{"compound": "gas-phase dissociation Zr(OMe)4⁺ → Zr(OMe)3 + OCH3⁺ (rearranged)", "method": "ωB97M-V//ωB97X-D3(BJ)", "remark": "not checked against measurements", "energy of dissociation at 0 K [eV]": 2.99}
{"compound": "gas-phase dissociation SiMe2(NEtMe)⁺ → SiMe(NEtMe)⁺ + CH3", "method": "ωB97M-V//ωB97X-D3(BJ)", "remark": "not checked against measurements", "energy of dissociation at 0 K [eV]": 4.19}
{"compound": "gas-phase elimination of the SH⁻ anion from SiCl₂(SH)⁻ to leave SiCl₂", "method": "ωB97M-V//ωB97X-D3(BJ)", "remark": "not checked against measurements", "energy of dissociation at 0 K [eV]": 2.38}
{"compound": "the gas-phase dissociation TeH(iPr)⁻ (in loosely held pieces) → TeH + iPr⁻", "method": "ωB97M-V//ωB97X-D3(BJ)", "remark": "not checked against measurements", "energy of dissociation at 0 K [eV]": 2.43}
{"compound": "gas-phase dissociation In(O)Me⁺ → InO⁺ (as loosely held pieces) + CH3", "method": "ωB97M-V//ωB97X-D3(BJ)", "remark": "not checked against measurements", "energy of dissociation at 0 K [eV]": 2.66}
{"compound": "gas-phase dissociation P(iPr)Cl2⁻ → PCl2 + iPr⁻", "method": "ωB97M-V//ωB97X-D3(BJ)", "remark": "not checked against measurements", "energy of dissociation at 0 K [eV]": 4.02}
{"compound": "the gas-phase dissociation (CF3)2CHOH⁻ (rearranged) → CF3CHOH⁻ (rearranged) + CF3", "system": "parent molecule: hexafluoroisopropanol", "method": "ωB97M-V//ωB97X-D3(BJ)", "remark": "not checked against measurements", "energy of dissociation at 0 K [eV]": 1.66}
{"compound": "gas-phase dissociation HfCl4(thf)⁻ → HfCl3(thf) + Cl⁻", "system": "thf: tetrahydrofuran", "method": "ωB97M-V//ωB97X-D3(BJ)", "remark": "not checked against measurements", "energy of dissociation at 0 K [eV]": 2.24}
{"compound": "gas-phase dissociation SiMe(NCO)⁻ → SiMe⁻ + NCO", "method": "ωB97M-V//ωB97X-D3(BJ)", "remark": "not checked against measurements", "energy of dissociation at 0 K [eV]": 4.92}
{"compound": "gas-phase dissociation SnCl3(NEt2)⁻ → SnCl3⁻ + NEt2", "method": "ωB97M-V//ωB97X-D3(BJ)", "remark": "not checked against measurements", "energy of dissociation at 0 K [eV]": 0.34}
{"compound": "unimolecular decomposition PtO₃⁻ → O⁻ + PtO₂ in vacuum", "method": "ωB97M-V//ωB97X-D3(BJ)", "remark": "not checked against measurements", "energy of dissociation at 0 K [eV]": 4.14}
{"compound": "the gas-phase dissociation Sb(SiH3)2⁺ → Sb(SiH3)⁺ + SiH3", "method": "ωB97M-V//ωB97X-D3(BJ)", "remark": "not checked against measurements", "energy of dissociation at 0 K [eV]": 2.62}